{"compound": "ullmannite-type PdSbSe", "system": "r²SCAN geometry", "method": "r2SCAN with spin–orbit coupling", "ρ₀λ product (constant mean free path approximation) [×10⁻¹⁶ Ω m²]": 26.0}
{"compound": "Cu1 Sb3 Zr5", "space_group": "P6_3/mcm", "system": "r²SCAN geometry", "method": "r2SCAN with spin–orbit coupling", "a-axis ρ₀λ figure of merit in the constant-mean-free-path approximation [×10⁻¹⁶ Ω m²]": 43.2, "ρλ along the c axis at constant λ [×10⁻¹⁶ Ω m²]": 12.6, "resistivity-mean free path product ρλ in the constant-λ approximation (from the orientationally averaged conductivity) [×10⁻¹⁶ Ω m²]": 23.9}
{"compound": "Li5 N3 Ni3", "space_group": "P-62m", "system": "r²SCAN geometry", "method": "r²SCAN", "a-axis ρ₀λ figure of merit in the constant-mean-free-path approximation [×10⁻¹⁶ Ω m²]": 210, "ρλ along the c axis at constant λ [×10⁻¹⁶ Ω m²]": 3.98, "resistivity-mean free path product ρλ in the constant-λ approximation (from the orientationally averaged conductivity) [×10⁻¹⁶ Ω m²]": 11.5}
{"compound": "Ni2 Sc2 Sn1", "space_group": "P4/mbm", "system": "r²SCAN geometry", "method": "r2SCAN with spin–orbit coupling", "a-axis ρ₀λ figure of merit in the constant-mean-free-path approximation [×10⁻¹⁶ Ω m²]": 18.6, "ρλ along the c axis at constant λ [×10⁻¹⁶ Ω m²]": 7.52, "resistivity-mean free path product ρλ in the constant-λ approximation (from the orientationally averaged conductivity) [×10⁻¹⁶ Ω m²]": 12.5}
{"compound": "Ag2 Sc1", "space_group": "I4/mmm", "system": "r²SCAN geometry", "method": "r²SCAN", "a-axis ρ₀λ figure of merit in the constant-mean-free-path approximation [×10⁻¹⁶ Ω m²]": 16.0, "ρλ along the c axis at constant λ [×10⁻¹⁶ Ω m²]": 17.3, "resistivity-mean free path product ρλ in the constant-λ approximation (from the orientationally averaged conductivity) [×10⁻¹⁶ Ω m²]": 16.4}
{"compound": "B2 Ba1 Rh2", "space_group": "I4/mmm", "system": "r²SCAN geometry", "method": "HSE06", "a-axis ρ₀λ figure of merit in the constant-mean-free-path approximation [×10⁻¹⁶ Ω m²]": 28.0, "ρλ along the c axis at constant λ [×10⁻¹⁶ Ω m²]": 55.9, "resistivity-mean free path product ρλ in the constant-λ approximation (from the orientationally averaged conductivity) [×10⁻¹⁶ Ω m²]": 33.6}
{"compound": "Sn3 Ti2", "space_group": "Cmce", "system": "relaxed using the r2SCAN functional, a the shortest axis and b the longest", "method": "r2SCAN with spin–orbit coupling", "a-axis ρ₀λ figure of merit in the constant-mean-free-path approximation [×10⁻¹⁶ Ω m²]": 34.0, "ρ₀λ product along b (constant mean free path approximation) [×10⁻¹⁶ Ω m²]": 60.3, "ρλ along the c axis at constant λ [×10⁻¹⁶ Ω m²]": 25.3, "resistivity-mean free path product ρλ in the constant-λ approximation (from the orientationally averaged conductivity) [×10⁻¹⁶ Ω m²]": 35.1}
{"compound": "As2 Nb1 Ni1", "space_group": "Pnma", "system": "geometry optimized at the r²SCAN level, axis convention b < a < c", "method": "r²SCAN", "a-axis ρ₀λ figure of merit in the constant-mean-free-path approximation [×10⁻¹⁶ Ω m²]": 23.5, "ρ₀λ product along b (constant mean free path approximation) [×10⁻¹⁶ Ω m²]": 21.6, "ρλ along the c axis at constant λ [×10⁻¹⁶ Ω m²]": 30.2, "resistivity-mean free path product ρλ in the constant-λ approximation (from the orientationally averaged conductivity) [×10⁻¹⁶ Ω m²]": 24.6}
{"compound": "rock-salt ScSb", "system": "r²SCAN geometry", "method": "r2SCAN with spin–orbit coupling", "remark": "without dispersion, so weakly bound layers or chains may lie too far apart", "ρ₀λ product (constant mean free path approximation) [×10⁻¹⁶ Ω m²]": 49.8}
{"compound": "Pd3Te2", "space_group": "Cmcm", "system": "r2SCAN structure, axes a < c < b", "method": "LAK", "a-axis ρ₀λ figure of merit in the constant-mean-free-path approximation [×10⁻¹⁶ Ω m²]": 11.7, "ρ₀λ product along b (constant mean free path approximation) [×10⁻¹⁶ Ω m²]": 21.3, "ρλ along the c axis at constant λ [×10⁻¹⁶ Ω m²]": 10.3, "resistivity-mean free path product ρλ in the constant-λ approximation (from the orientationally averaged conductivity) [×10⁻¹⁶ Ω m²]": 13.1}
{"compound": "P3 Pd3 Sr2", "space_group": "Immm", "system": "r2SCAN-relaxed structure, a < b < c", "method": "LAK", "a-axis ρ₀λ figure of merit in the constant-mean-free-path approximation [×10⁻¹⁶ Ω m²]": 20.9, "ρ₀λ product along b (constant mean free path approximation) [×10⁻¹⁶ Ω m²]": 22.7, "ρλ along the c axis at constant λ [×10⁻¹⁶ Ω m²]": 60.7, "resistivity-mean free path product ρλ in the constant-λ approximation (from the orientationally averaged conductivity) [×10⁻¹⁶ Ω m²]": 27.7}
{"compound": "B6 Ba1 Ni12", "space_group": "R-3m", "system": "r²SCAN geometry", "method": "HSE06", "a-axis ρ₀λ figure of merit in the constant-mean-free-path approximation [×10⁻¹⁶ Ω m²]": 15.9, "ρλ along the c axis at constant λ [×10⁻¹⁶ Ω m²]": 21.7, "resistivity-mean free path product ρλ in the constant-λ approximation (from the orientationally averaged conductivity) [×10⁻¹⁶ Ω m²]": 17.4}
{"compound": "Ge3 Ni1 Y1", "space_group": "Cmmm", "system": "relaxed using the r2SCAN functional, a the shortest axis and b the longest", "method": "LAK", "a-axis ρ₀λ figure of merit in the constant-mean-free-path approximation [×10⁻¹⁶ Ω m²]": 15.8, "ρ₀λ product along b (constant mean free path approximation) [×10⁻¹⁶ Ω m²]": 57.9, "ρλ along the c axis at constant λ [×10⁻¹⁶ Ω m²]": 17.2, "resistivity-mean free path product ρλ in the constant-λ approximation (from the orientationally averaged conductivity) [×10⁻¹⁶ Ω m²]": 21.6}
{"compound": "YNiGa", "space_group": "Pnma", "system": "r2SCAN structure, axes b < a < c", "method": "HSE06", "a-axis ρ₀λ figure of merit in the constant-mean-free-path approximation [×10⁻¹⁶ Ω m²]": 15.0, "ρ₀λ product along b (constant mean free path approximation) [×10⁻¹⁶ Ω m²]": 13.3, "ρλ along the c axis at constant λ [×10⁻¹⁶ Ω m²]": 24.1, "resistivity-mean free path product ρλ in the constant-λ approximation (from the orientationally averaged conductivity) [×10⁻¹⁶ Ω m²]": 16.4}
{"compound": "A15 Mo3Ga", "space_group": "Pm-3n", "system": "r²SCAN geometry", "method": "PBEsol", "ρ₀λ product (constant mean free path approximation) [×10⁻¹⁶ Ω m²]": 13.5}
{"compound": "Ge2 Re1", "space_group": "C2/m", "system": "structure optimized with r2SCAN, axes chosen so that a > c > b", "method": "HSE06", "resistivity-mean free path product ρλ in the constant-λ approximation (from the orientationally averaged conductivity) [×10⁻¹⁶ Ω m²]": 53.5}